Computed values

Formula, Functional, Remark, Φ_Bn [eV], Φ_Bp [eV]
"MnIr(101) contact to rhombohedral Al₂O₃(011̄2), fit 2", r²SCAN+rVV10 with HSE06 band edges, this method failed a lab check: a barrier's change between two metals on one substrate, 4.04, 4.15